Relaxed structures from a DFT study of H at the coincidence interface of Cu(111) with Al-terminated α-Al2O3(0001)

They can include metastable forms and reference structures, such as a clean host or a free molecule. Learned potentials proposed many of the starting structures, and made any amorphous part.

A slab (Al32Cu94HO48), relaxed in r2SCAN with the first 29 atoms held:
175
Lattice="8.8491 2.1896 0 -6.3208 6.5688 0 0 0 36.88" pbc="T T F"
O 0.33 1.472 13.375
O -2.054 2.278 13.415
O 4.767 2.576 13.393
O 2.378 3.343 13.393
O -0.175 3.919 13.4
O -2.837 4.761 13.4
O 4.237 5.027 13.393
O -5.208 5.547 13.375
O 1.584 5.838 13.415
O -0.777 6.645 13.4
O -3.318 7.209 13.415
O 1.09 8.306 13.375
Al 1.89 1.812 13.943
Al 6.336 2.918 13.943
Al -1.263 5.108 13.944
Al 3.155 6.215 13.943
Cu -2.489 2.88 16.008
Cu 0.013 2.957 16.011
Cu -3.764 5.079 16.011
Cu 1.28 5.161 16.008
Cu -2.579 7.284 16.008
Cu -0.038 7.289 16.011
Cu 1.235 0.764 16.216
Cu 2.517 2.939 16.158
Cu 5.047 2.898 16.158
Cu 7.571 2.875 16.216
Cu 3.818 5.109 16.158
Cu 2.575 7.307 16.216
Cu -1.263 5.108 16.338
Al -3.159 3.283 6.5
Al 1.266 4.379 6.5
Al -6.319 6.568 6.501
Al -1.895 7.663 6.5
O -1.109 1.205 6.766
O 3.316 2.299 6.767
O 0.777 2.816 6.767
O -1.56 3.643 6.768
O 5.201 3.91 6.767
O -4.268 4.488 6.767
O 2.864 4.737 6.767
O 0.155 5.583 6.768
O -2.383 6.099 6.768
O -4.721 6.927 6.766
O 2.041 7.194 6.766
O -0.297 8.021 6.767
Al 1.898 1.824 7.718
Al 6.322 2.919 7.718
Al -1.263 5.108 7.72
Al 3.162 6.203 7.718
Al -0.631 2.554 7.955
Al 3.794 3.649 7.955
Al -3.791 5.838 7.955
Al 0.633 6.933 7.955
O 2.886 0.793 8.974
O 0.511 1.485 8.972
O 7.309 1.888 8.972
O 4.935 2.58 8.975
O 2.298 3.195 8.975
O -0.276 4.077 8.976
O 6.721 4.29 8.974
O -2.649 4.77 8.976
O 4.149 5.171 8.975
O 1.775 5.863 8.974
O -0.863 6.478 8.976
O 3.562 7.573 8.972
Al -3.159 3.284 9.879
Al 1.265 4.378 9.879
Al -6.319 6.568 9.873
Al -1.894 7.663 9.879
Al 1.899 1.825 10.303
Al 6.321 2.919 10.303
Al -1.263 5.108 10.306
Al 3.162 6.201 10.303
O -0.982 1.035 11.194
O 3.445 2.126 11.204
O 0.86 3.013 11.196
O -1.775 3.619 11.205
O 5.287 4.108 11.203
O -4.139 4.317 11.196
O 2.65 4.712 11.204
O 0.284 5.409 11.205
O -2.297 6.297 11.205
O -4.931 6.902 11.194
O 2.124 7.388 11.194
O -0.51 7.995 11.196
Al -0.633 2.554 12.204
Al 3.794 3.649 12.213
Al -3.79 5.84 12.204
Al 0.634 6.931 12.204
Al -6.319 6.568 12.437
Al 4.433 1.099 12.451
Al 1.267 4.37 12.451
Al 5.683 5.476 12.451
Cu -1.248 2.213 18.143
Cu -3.773 6.54 18.142
Cu 1.236 6.563 18.144
Cu 1.25 2.203 18.186
Cu 3.779 2.179 18.158
Cu 6.316 2.164 18.183
Cu -2.555 4.339 18.187
Cu 0.049 4.369 18.185
Cu 2.534 4.394 18.157
Cu 5.072 4.365 18.16
Cu -1.278 6.609 18.186
Cu 3.818 6.573 18.185
Cu 2.531 8.755 18.233
Cu 2.526 1.441 20.216
Cu -0.001 1.459 20.246
Cu 5.05 1.463 20.243
Cu -1.257 3.645 20.227
Cu 1.278 3.642 20.241
Cu 3.792 3.641 20.218
Cu 6.332 3.64 20.214
Cu -5.048 5.829 20.247
Cu -2.524 5.824 20.224
Cu -0.006 5.83 20.227
Cu 2.524 5.838 20.211
Cu 5.051 5.82 20.243
Cu 1.258 8.016 20.241
Cu 1.264 0.722 22.304
Cu -2.525 2.909 22.285
Cu 0.002 2.913 22.3
Cu 2.532 2.904 22.292
Cu 5.055 2.917 22.291
Cu 7.582 2.91 22.304
Cu -3.787 5.099 22.299
Cu -1.266 5.097 22.307
Cu 1.261 5.102 22.29
Cu 3.783 5.099 22.287
Cu -2.532 7.284 22.294
Cu -0.007 7.286 22.29
Cu 2.524 7.287 22.297
Cu 2.521 4.363 24.349
Cu 5.05 4.377 24.346
Cu -1.264 2.186 24.363
Cu 1.267 2.18 24.371
Cu 3.791 2.174 24.36
Cu 6.309 2.174 24.351
Cu -2.533 4.359 24.367
Cu -0.003 4.367 24.371
Cu -3.8 6.56 24.37
Cu -1.267 6.557 24.365
Cu 1.25 6.557 24.356
Cu 3.794 6.559 24.351
Cu 2.525 8.741 24.364
Cu 0 1.444 26.407
Cu 5.051 1.426 26.438
Cu 1.262 3.63 26.432
Cu 3.787 3.637 26.398
Cu 6.311 3.635 26.386
Cu -5.057 5.814 26.439
Cu -2.54 5.822 26.401
Cu -0.02 5.824 26.445
Cu 2.515 5.824 26.378
Cu 5.06 5.829 26.44
Cu 1.249 8.007 26.411
Cu 2.537 1.445 26.452
Cu -1.274 3.64 26.452
Cu 5.047 2.855 28.423
Cu 7.623 2.889 28.429
Cu 3.783 5.135 28.406
Cu 1.248 0.735 28.461
Cu -2.535 2.869 28.509
Cu -0.023 2.897 28.486
Cu 2.511 2.909 28.513
Cu -3.794 5.107 28.536
Cu -1.291 5.096 28.522
Cu 1.209 5.079 28.453
Cu -2.535 7.274 28.54
Cu 0.037 7.293 28.532
Cu 2.53 7.302 28.472
H -2.534 5.824 29.471
Cu 6.328 3.438 30.327
Cu 3.941 3.781 30.34
Cu 2.504 5.731 30.314

A slab (Al32Cu94HO48), relaxed in r2SCAN with the first 29 atoms held:
175
Lattice="8.8491 2.1896 0 -6.3208 6.5688 0 0 0 36.88" pbc="T T F"
O 0.33 1.472 13.375
O -2.054 2.278 13.415
O 4.767 2.576 13.393
O 2.378 3.343 13.393
O -0.175 3.919 13.4
O -2.837 4.761 13.4
O 4.237 5.027 13.393
O -5.208 5.547 13.375
O 1.584 5.838 13.415
O -0.777 6.645 13.4
O -3.318 7.209 13.415
O 1.09 8.306 13.375
Al 1.89 1.812 13.943
Al 6.336 2.918 13.943
Al -1.263 5.108 13.944
Al 3.155 6.215 13.943
Cu -2.489 2.88 16.008
Cu 0.013 2.957 16.011
Cu -3.764 5.079 16.011
Cu 1.28 5.161 16.008
Cu -2.579 7.284 16.008
Cu -0.038 7.289 16.011
Cu 1.235 0.764 16.216
Cu 2.517 2.939 16.158
Cu 5.047 2.898 16.158
Cu 7.571 2.875 16.216
Cu 3.818 5.109 16.158
Cu 2.575 7.307 16.216
Cu -1.263 5.108 16.338
Al -3.159 3.284 6.5
Al 1.265 4.379 6.5
Al -6.319 6.568 6.5
Al -1.895 7.663 6.5
O -1.109 1.205 6.765
O 3.316 2.299 6.766
O 0.777 2.815 6.766
O -1.56 3.643 6.767
O 5.201 3.909 6.766
O -4.268 4.489 6.766
O 2.864 4.737 6.766
O 0.155 5.583 6.767
O -2.383 6.099 6.767
O -4.721 6.927 6.765
O 2.041 7.194 6.765
O -0.297 8.021 6.766
Al 1.898 1.824 7.717
Al 6.322 2.919 7.717
Al -1.263 5.108 7.72
Al 3.162 6.203 7.717
Al -0.631 2.554 7.954
Al 3.794 3.649 7.954
Al -3.791 5.838 7.954
Al 0.633 6.933 7.954
O 2.886 0.793 8.974
O 0.511 1.485 8.971
O 7.309 1.888 8.971
O 4.935 2.58 8.975
O 2.298 3.195 8.975
O -0.276 4.077 8.976
O 6.721 4.29 8.974
O -2.649 4.77 8.976
O 4.149 5.171 8.974
O 1.775 5.863 8.974
O -0.863 6.478 8.976
O 3.561 7.573 8.971
Al -3.159 3.284 9.879
Al 1.265 4.378 9.879
Al -6.319 6.568 9.873
Al -1.894 7.663 9.879
Al 1.899 1.825 10.303
Al 6.32 2.919 10.303
Al -1.263 5.108 10.305
Al 3.162 6.201 10.303
O -0.982 1.035 11.194
O 3.445 2.126 11.203
O 0.86 3.013 11.196
O -1.775 3.619 11.204
O 5.287 4.108 11.203
O -4.139 4.317 11.196
O 2.65 4.712 11.203
O 0.284 5.409 11.204
O -2.297 6.297 11.204
O -4.931 6.902 11.194
O 2.124 7.388 11.194
O -0.51 7.995 11.196
Al -0.633 2.554 12.204
Al 3.794 3.649 12.213
Al -3.79 5.84 12.204
Al 0.635 6.931 12.204
Al -6.319 6.568 12.437
Al 4.432 1.1 12.451
Al 1.267 4.37 12.451
Al 5.683 5.476 12.451
Cu -1.248 2.211 18.144
Cu -3.772 6.537 18.142
Cu 1.236 6.56 18.143
Cu 1.25 2.2 18.187
Cu 3.779 2.176 18.157
Cu 6.317 2.161 18.184
Cu -2.555 4.337 18.185
Cu 0.05 4.366 18.184
Cu 2.534 4.391 18.158
Cu 5.072 4.361 18.159
Cu -1.278 6.607 18.188
Cu 3.818 6.57 18.186
Cu 2.531 8.753 18.232
Cu 2.526 1.435 20.215
Cu -0.001 1.453 20.247
Cu 5.05 1.459 20.244
Cu -1.257 3.641 20.224
Cu 1.279 3.636 20.243
Cu 3.794 3.635 20.219
Cu 6.332 3.636 20.213
Cu -5.046 5.824 20.244
Cu -2.524 5.819 20.225
Cu -0.005 5.824 20.227
Cu 2.523 5.833 20.213
Cu 5.054 5.813 20.243
Cu 1.26 8.01 20.241
Cu 1.266 0.713 22.304
Cu -2.523 2.9 22.289
Cu 0 2.907 22.297
Cu 2.533 2.896 22.293
Cu 5.057 2.911 22.296
Cu 7.579 2.903 22.301
Cu -3.787 5.092 22.298
Cu -1.265 5.089 22.307
Cu 1.263 5.094 22.292
Cu 3.785 5.091 22.285
Cu -2.532 7.277 22.295
Cu -0.007 7.279 22.29
Cu 2.526 7.281 22.297
Cu 3.793 6.548 24.349
Cu -1.258 2.17 24.366
Cu 1.264 2.171 24.363
Cu 3.795 2.166 24.36
Cu 6.307 2.162 24.358
Cu -2.532 4.352 24.366
Cu -0.001 4.358 24.367
Cu 2.524 4.351 24.351
Cu 5.052 4.371 24.351
Cu -3.797 6.547 24.374
Cu -1.269 6.548 24.366
Cu 1.255 6.551 24.353
Cu 2.52 8.739 24.359
Cu 0.017 1.423 26.438
Cu 2.529 1.442 26.428
Cu -1.269 3.617 26.426
Cu 1.262 3.615 26.432
Cu 3.793 3.621 26.404
Cu 6.314 3.623 26.387
Cu -5.071 5.805 26.42
Cu -2.537 5.811 26.421
Cu -0.005 5.815 26.423
Cu 2.521 5.809 26.383
Cu 5.057 5.829 26.445
Cu 1.252 7.999 26.414
Cu 5.044 1.414 26.451
Cu 5.068 2.846 28.438
Cu 7.62 2.871 28.441
Cu 3.798 5.117 28.417
Cu 1.267 0.703 28.521
Cu -2.526 2.899 28.487
Cu -0.019 2.87 28.492
Cu 2.513 2.919 28.504
Cu -3.798 5.095 28.537
Cu -1.266 5.07 28.451
Cu 1.212 5.066 28.451
Cu -2.535 7.271 28.54
Cu 0.005 7.26 28.521
Cu 2.501 7.269 28.466
H -3.792 6.543 29.455
Cu 6.343 3.539 30.324
Cu 2.5 5.693 30.318
Cu 3.94 3.752 30.35

A slab (Al32Cu94HO48), relaxed in r2SCAN with the first 29 atoms held:
175
Lattice="8.8491 2.1896 0 -6.3208 6.5688 0 0 0 36.88" pbc="T T F"
O 0.33 1.472 13.375
O -2.054 2.278 13.415
O 4.767 2.576 13.393
O 2.378 3.343 13.393
O -0.175 3.919 13.4
O -2.837 4.761 13.4
O 4.237 5.027 13.393
O -5.208 5.547 13.375
O 1.584 5.838 13.415
O -0.777 6.645 13.4
O -3.318 7.209 13.415
O 1.09 8.306 13.375
Al 1.89 1.812 13.943
Al 6.336 2.918 13.943
Al -1.263 5.108 13.944
Al 3.155 6.215 13.943
Cu -2.489 2.88 16.008
Cu 0.013 2.957 16.011
Cu -3.764 5.079 16.011
Cu 1.28 5.161 16.008
Cu -2.579 7.284 16.008
Cu -0.038 7.289 16.011
Cu 1.235 0.764 16.216
Cu 2.517 2.939 16.158
Cu 5.047 2.898 16.158
Cu 7.571 2.875 16.216
Cu 3.818 5.109 16.158
Cu 2.575 7.307 16.216
Cu -1.263 5.108 16.338
Al -3.159 3.283 6.5
Al 1.266 4.379 6.5
Al -6.319 6.568 6.5
Al -1.895 7.663 6.5
O -1.109 1.205 6.766
O 3.316 2.299 6.766
O 0.777 2.815 6.766
O -1.56 3.643 6.767
O 5.201 3.91 6.766
O -4.268 4.488 6.766
O 2.864 4.737 6.766
O 0.155 5.583 6.767
O -2.383 6.099 6.767
O -4.72 6.927 6.766
O 2.041 7.194 6.766
O -0.297 8.021 6.766
Al 1.898 1.824 7.718
Al 6.322 2.919 7.718
Al -1.263 5.108 7.72
Al 3.162 6.203 7.717
Al -0.631 2.554 7.954
Al 3.794 3.649 7.954
Al -3.791 5.838 7.954
Al 0.633 6.933 7.954
O 2.886 0.793 8.974
O 0.512 1.485 8.972
O 7.309 1.888 8.972
O 4.935 2.58 8.975
O 2.298 3.195 8.975
O -0.276 4.077 8.976
O 6.721 4.29 8.974
O -2.649 4.77 8.976
O 4.149 5.171 8.975
O 1.775 5.863 8.974
O -0.863 6.478 8.976
O 3.561 7.573 8.972
Al -3.159 3.284 9.879
Al 1.265 4.378 9.879
Al -6.319 6.568 9.873
Al -1.894 7.663 9.879
Al 1.899 1.825 10.303
Al 6.32 2.919 10.303
Al -1.263 5.108 10.305
Al 3.163 6.201 10.303
O -0.982 1.035 11.194
O 3.445 2.126 11.203
O 0.86 3.013 11.196
O -1.775 3.619 11.204
O 5.287 4.108 11.203
O -4.139 4.317 11.196
O 2.65 4.712 11.203
O 0.284 5.409 11.204
O -2.297 6.297 11.204
O -4.931 6.902 11.194
O 2.124 7.388 11.194
O -0.51 7.995 11.196
Al -0.633 2.554 12.204
Al 3.794 3.649 12.213
Al -3.79 5.84 12.204
Al 0.635 6.931 12.204
Al -6.319 6.568 12.437
Al 4.432 1.099 12.451
Al 1.267 4.37 12.451
Al 5.683 5.476 12.451
Cu -1.249 2.211 18.143
Cu -3.774 6.538 18.141
Cu 1.236 6.56 18.143
Cu 1.249 2.202 18.186
Cu 3.778 2.178 18.158
Cu 6.318 2.161 18.183
Cu -2.558 4.336 18.183
Cu 0.048 4.367 18.184
Cu 2.533 4.391 18.159
Cu 5.071 4.362 18.16
Cu -1.279 6.607 18.187
Cu 3.816 6.57 18.186
Cu 2.53 8.754 18.233
Cu 2.525 1.438 20.214
Cu -0.001 1.456 20.245
Cu 5.05 1.458 20.24
Cu -1.261 3.641 20.223
Cu 1.278 3.639 20.241
Cu 3.793 3.637 20.221
Cu 6.331 3.636 20.213
Cu -5.048 5.822 20.245
Cu -2.527 5.818 20.223
Cu -0.007 5.825 20.228
Cu 2.522 5.833 20.218
Cu 5.05 5.815 20.244
Cu 1.259 8.009 20.242
Cu 1.263 0.714 22.297
Cu -2.53 2.902 22.29
Cu -0.002 2.912 22.292
Cu 2.529 2.902 22.291
Cu 5.057 2.91 22.289
Cu 7.583 2.903 22.295
Cu -3.791 5.091 22.302
Cu -1.271 5.09 22.306
Cu 1.26 5.096 22.299
Cu 3.781 5.093 22.296
Cu -2.532 7.276 22.287
Cu -0.008 7.278 22.291
Cu 2.525 7.28 22.302
Cu -1.263 2.174 24.35
Cu 1.257 2.174 24.349
Cu 3.79 2.169 24.34
Cu 6.314 2.166 24.344
Cu -2.542 4.351 24.376
Cu -0.008 4.361 24.373
Cu 2.519 4.357 24.369
Cu 5.045 4.364 24.356
Cu -1.268 6.543 24.366
Cu 3.789 6.548 24.367
Cu -3.797 6.551 24.364
Cu 1.255 6.551 24.368
Cu 2.524 8.738 24.361
Cu -0.002 1.436 26.416
Cu 2.523 1.45 26.409
Cu 5.051 1.43 26.399
Cu -1.278 3.617 26.426
Cu 1.249 3.614 26.432
Cu 3.782 3.616 26.424
Cu 6.319 3.628 26.38
Cu -5.061 5.813 26.419
Cu -2.539 5.809 26.417
Cu 0.005 5.805 26.444
Cu 2.522 5.808 26.424
Cu 1.256 8.009 26.418
Cu 5.028 5.804 26.463
Cu 5.105 2.85 28.402
Cu -2.501 7.256 28.445
Cu 1.237 0.69 28.467
Cu -2.545 2.921 28.481
Cu -0.058 2.874 28.497
Cu 2.45 2.878 28.505
Cu 7.605 2.876 28.468
Cu -3.795 5.109 28.497
Cu -1.264 5.081 28.462
Cu 1.255 5.081 28.515
Cu 0.021 7.253 28.468
Cu 2.53 7.285 28.452
Cu 3.786 5.104 28.552
H 2.52 4.396 29.563
Cu 6.262 3.614 30.33
Cu 2.587 1.297 30.351
Cu 3.865 3.382 30.357
